| Compound | Space group | Theory | Electron effective mass m* [mₑ] |
|---|---|---|---|
| AgZn₂GaS₄ | I4̄2m | r2SCAN meta-GGA | 0.19 |